## Co4YB4 [P42/n]
r²SCAN results
mean Bader charge on yttrium atoms: 1.81 e
mean Bader charge on cobalt atoms: -0.05 e
mean Bader charge on boron atoms: -0.40 e

## YbGa6 [P4/nbm]
r²SCAN results
mean Bader charge on ytterbium atoms: 1.37 e
mean Bader charge on gallium atoms: -0.23 e

## YNb6Cl18 [R-3]
r²SCAN+rVV10 results
mean Bader charge on yttrium atoms: 2.19 e
mean Bader charge on niobium atoms: 1.46 e
mean Bader charge on chlorine atoms: -0.61 e

## Zr2BaF11 [Ibam]
r²SCAN results
mean Bader charge on barium atoms: 1.79 e
mean Bader charge on zirconium atoms: 2.90 e
mean Bader charge on fluorine atoms: -0.69 e

## Fe4VMg [F-43m]
r²SCAN results
mean Bader charge on magnesium atoms: 1.57 e
mean Bader charge on vanadium atoms: 0.72 e
mean Bader charge on iron atoms: -0.57 e

## Rb2CuCl4·2H2O [P42/mnm]
r²SCAN+U results
mean Bader charge on rubidium atoms: 0.87 e
mean Bader charge on copper atoms: 1.18 e
mean Bader charge on oxygen atoms: -1.24 e
mean Bader charge on hydrogen atoms: 0.62 e
mean Bader charge on chlorine atoms: -0.73 e

## C18H24CuN2O16S2 [P-1]
r²SCAN+rVV10 results
mean Bader charge on nitrogen atoms: -1.42 e
mean Bader charge on hydrogen atoms: 0.36 e
mean Bader charge on copper atoms: 1.29 e
mean Bader charge on carbon atoms: 0.39 e
mean Bader charge on oxygen atoms: -1.28 e
mean Bader charge on sulfur atoms: 3.21 e

## ZnTi2Ge3 [Amm2]
r²SCAN results
mean Bader charge on titanium atoms: 1.27 e
mean Bader charge on zinc atoms: -0.05 e
mean Bader charge on germanium atoms: -0.83 e

## Sr2CeRhO6 [P21/c]
r²SCAN results
mean Bader charge on strontium atoms: 1.62 e
mean Bader charge on cerium atoms: 2.26 e
mean Bader charge on rhodium atoms: 1.66 e
mean Bader charge on oxygen atoms: -1.19 e

## BiTl3Cs2 [C2/c]
r²SCAN results
mean Bader charge on cesium atoms: 0.70 e
mean Bader charge on thallium atoms: -0.23 e
mean Bader charge on bismuth atoms: -0.71 e

## Bi2HoO4Cl [P4/mmm]
r²SCAN results
mean Bader charge on holmium atoms: 2.25 e
mean Bader charge on bismuth atoms: 1.89 e
mean Bader charge on oxygen atoms: -1.31 e
mean Bader charge on chlorine atoms: -0.78 e

## AgLa4Se2S [P2/m]
r²SCAN+rVV10 results
mean Bader charge on silver atoms: -1.53 e
mean Bader charge on lanthanum atoms: 1.52 e
mean Bader charge on selenium atoms: -1.49 e
mean Bader charge on sulfur atoms: -1.57 e

## Zn3AsICl2 [Pm]
r²SCAN+rVV10 results
mean Bader charge on zinc atoms: 0.82 e
mean Bader charge on arsenic atoms: -0.76 e
mean Bader charge on iodine atoms: -0.42 e
mean Bader charge on chlorine atoms: -0.63 e

## GaInAu2 [C2/m]
r²SCAN results
mean Bader charge on gold atoms: -0.73 e
mean Bader charge on indium atoms: 0.78 e
mean Bader charge on gallium atoms: 0.68 e

## ThHg2Cs2I6 [C2/m]
r²SCAN+rVV10 results
mean Bader charge on cesium atoms: 0.84 e
mean Bader charge on mercury atoms: -0.07 e
mean Bader charge on thorium atoms: 2.25 e
mean Bader charge on iodine atoms: -0.63 e

## Bi2La6Te3S [C2/m]
r²SCAN+rVV10 results
mean Bader charge on lanthanum atoms: 1.51 e
mean Bader charge on bismuth atoms: -1.61 e
mean Bader charge on tellurium atoms: -1.40 e
mean Bader charge on sulfur atoms: -1.66 e

## SnCuTb3Se7 [P63]
r²SCAN results
mean Bader charge on terbium atoms: 1.91 e
mean Bader charge on copper atoms: 0.28 e
mean Bader charge on tin atoms: 1.29 e
mean Bader charge on selenium atoms: -1.04 e

## ScMg2Se3 [C2/m]
r²SCAN results
mean Bader charge on magnesium atoms: 1.67 e
mean Bader charge on scandium atoms: 1.54 e
mean Bader charge on selenium atoms: -1.63 e

## Mg2MoB6 [P6/mmm]
r²SCAN results
mean Bader charge on magnesium atoms: 1.69 e
mean Bader charge on molybdenum atoms: 1.00 e
mean Bader charge on boron atoms: -0.73 e

## Pt5Pd4Sc4 [I4/m]
r²SCAN results
mean Bader charge on scandium atoms: 1.67 e
mean Bader charge on palladium atoms: -0.51 e
mean Bader charge on platinum atoms: -0.93 e

## ZnSeO3·H2O [P21/c]
r²SCAN+rVV10 results
mean Bader charge on zinc atoms: 1.42 e
mean Bader charge on hydrogen atoms: 0.63 e
mean Bader charge on selenium atoms: 2.05 e
mean Bader charge on oxygen atoms: -1.18 e

## ZrRa2Se4 [I4/mmm]
r²SCAN+rVV10 results
mean Bader charge on radium atoms: 1.53 e
mean Bader charge on zirconium atoms: 2.06 e
mean Bader charge on selenium atoms: -1.28 e

## InCaSrN [Cmcm]
r²SCAN results
mean Bader charge on strontium atoms: 1.35 e
mean Bader charge on calcium atoms: 1.38 e
mean Bader charge on indium atoms: -0.72 e
mean Bader charge on nitrogen atoms: -2.01 e

## ZnIrZrSc [F-43m]
r²SCAN results
mean Bader charge on scandium atoms: 1.60 e
mean Bader charge on zirconium atoms: 1.54 e
mean Bader charge on iridium atoms: -2.50 e
mean Bader charge on zinc atoms: -0.64 e